Computed values

Formula; System; Method; Remark; Defect segregation energy with respect to bulk MoSi2 (negative = bound) [eV]
diffusion of the pair of substitutional Zn and a vacancy on Si sites along the coincidence interface of tetragonal MoSi2(110) with Ti-terminated TiN(111); 4:9 surface unit cells, twist angle 0.1°, in-plane strain in TiN of 0.9% and 0.6%; RPBE; "the same calculation in r2SCAN missed its lab check; an idealized interface; may be too low, as the bulk's cell is small"; -1.59